DFT results

Calculations on Nb3Te2 in I4/mmm, No. 139 (ε_biax = +1% in the (001) plane) with rVV10 yield a DOS near EF (about ±0.2 eV) of 0.558 states/eV per atom, an elastic strain energy of 3.651 meV atom⁻¹ and a mean in-plane stress (negative in compression) of 2.315 GPa.
Calculations on AlPt2Mg in P4/mmm, No. 123 (at the lattice parameters of MgAu2Al) with BEEF-vdW yield a DOS near EF (about ±0.2 eV) of 0.451 states/eV per atom and a ⟨vF⟩ of 7.266 10⁵ m/s.
Calculations on Nb2Hf3Sc in P-62m, No. 189 (at the lattice parameters of ScHf3Zr2) with rMS-RPBEl yield a DOS near EF (about ±0.2 eV) of 1.314 states/eV per atom.
Calculations on Cu3Te2 in P4mm, No. 99 with AM05 yield a DOS near EF (about ±0.2 eV) of 0.385 states/eV per atom.
Calculations on Ru2Mo3W3 in P-4m2, No. 115 with r2SCAN yield a DOS near EF (about ±0.2 eV) of 1.008 states/eV per atom.
Calculations on Pt2AgB in R3m with AM05 yield a DOS near EF (about ±0.2 eV) of 0.258 states/eV per atom and a ⟨vF⟩ of 6.857 10⁵ m/s.
Calculations on AlHgIrTi in F-43m, No. 216 with TASK yield a DOS near EF (about ±0.2 eV) of 0.472 states/eV per atom and a ⟨vF⟩ of 2.838 10⁵ m/s.
With HISS+SOC, we obtain for SnLaAl in P4/nmm, No. 129 a DOS near EF (about ±0.2 eV) of 0.521 states/eV per atom.
With HISS+SOC, we obtain for Ga4N2PSb in Cm, No. 8 a DOS near EF (about ±0.2 eV) of 0.184 states/eV per atom.
With MS2, we obtain for Co3ScC in Pm-3m, No. 221 a DOS near EF (about ±0.2 eV) of 0.475 states/eV per atom.
Calculations on RbF2 in I4/mmm, No. 139 (+1% strain applied along the [100] axis) with r2SCAN+D4 yield a DOS near EF (about ±0.2 eV) of 1.356 states/eV per atom, a ⟨vF⟩ of 1.281 10⁵ m/s, an elastic strain energy of 0.130 meV atom⁻¹ and a uniaxial tensile stress (negative in compression) of 0.266 GPa.
Calculations on GaRhPdTi in I-4m2, No. 119 with r2SCAN+SOC yield a DOS near EF (about ±0.2 eV) of 0.355 states/eV per atom and a ⟨vF⟩ of 2.509 10⁵ m/s.